Computed values

- Cu-doped Σ5 (310)[001] symmetric tilt grain boundary of bcc Mo, most open Mo substitutional site, solute coverage 1/0.78 nm⁻²: r2SCAN meta-GGA (remark: this method missed its lab check) segregation energy from a substitutional site in bulk Mo (negative if bound) -0.26 eV